DFT results

compound, symmetry, method, mean interatomic distance between calcium and its 15 nearest neighbouring atoms [angstrom]
Na3BaCa2Sb2Bi, Amm2, HSE, 3.788